* a-Zn₀.₆Ba₀.₄O/GaN heterojunction: r²SCAN with hybrid band edges (remark: a learned potential made the glass) hole barrier 0.292 eV
* P-3m1 ZrSe₂ (0001) on top of Fm-3m CeO₂ (111): r²SCAN+rVV10 with HSE06 band edges valence offset (film less substrate) 0.826 eV, conduction offset (film less substrate) -1.81 eV